Calculated properties

PET-OMat-S (machine-learned potential) gives Cu3NiCo in #44 (shear strain of +1.8% between the [001] and [010] directions) an energy relative to the unstrained cell of 1.091 meV/atom and a shear stress of 1.721 GPa.